Computed values

Calculations on Ga$_2$AlB$_2$Sb$_5$ in R3m with rVV10 yield a formation energy per atom of 0.24 eV per atom.
With TPSS, we obtain for Nb$_5$Si (niobium silicide) in Cmmm (remark: doubtful: it includes the strain energy of another functional's geometry) a formation energy per atom of -0.21 eV per atom.
Calculations on BaGa2As2O7 in R32 with r2SCAN+D3(BJ)-ATM (remark: doubtful: it includes the strain energy of another functional's geometry) yield a formation energy per atom of -2.04 eV per atom.
With DFT-r2SCAN, we obtain for Cu$_3$GaS$_4$ (copper gallium sulfide) in I$\bar{4}$2m a formation energy per atom of -0.53 eV per atom.
Calculations on intermetallic ScHfAl$_4$ in F$\bar{4}$3m with DFT-r2SCAN yield a formation energy per atom of -0.52 eV per atom.
Calculations on HfTiBS in P$\bar{3}$m1 with MACE-MPA-0 (machine-learned potential) yield a formation energy per atom of -1.13 eV per atom.
Calculations on intermetallic YTi$_2$Ga$_4$ in I4/mmm with DFT-HSE06 (remark: doubtful: it includes the strain energy of another functional's geometry) yield a formation energy per atom of -0.60 eV per atom.
With DFT-PBEsol, we obtain for PbPtWO$_6$ (lead platinum tungsten oxide) in P312 a formation energy per atom of -1.44 eV per atom.
With DFT-PBEsol, we obtain for ordered Ta$_{0.5}$Nb$_{0.5}$Mo$_2$ in P$\bar{3}$m1 a formation energy per atom of -0.10 eV per atom.
With r2SCAN+rVV10, we obtain for AuBa2N in R3m (remark: doubtful: it includes the strain energy of another functional's geometry) a formation energy per atom of -0.73 eV per atom.
With PET-MAD-S 1.6 (machine-learned potential), we obtain for Ba$_2$Br$_5$ (barium bromide) in Ibam a formation energy per atom of -2.30 eV per atom.
Calculations on CdZn3S3Te in P3m1 with BEEF-vdW yield a formation energy per atom of -0.67 eV per atom.
With DFT-PBEsol, we obtain for LiK$_2$BiCl$_6$ (lithium potassium bismuth chloride) in R3 a formation energy per atom of -1.61 eV per atom.
With PET-OMat-S (machine-learned potential), we obtain for RuGeSi in P-62m a formation energy per atom of 0.02 eV per atom.
With MS-B86bl, we obtain for intermetallic HfTi$_2$Cu$_3$ in P$\bar{3}$m1 (remark: doubtful: it includes the strain energy of another functional's geometry) a formation energy per atom of -0.13 eV per atom.
With PET-MAD-S 1.6 (machine-learned potential), we obtain for SrLaAg$_2$Sb$_2$ (strontium lanthanum silver antimonide) in P$\bar{3}$m1 a formation energy per atom of -0.85 eV per atom.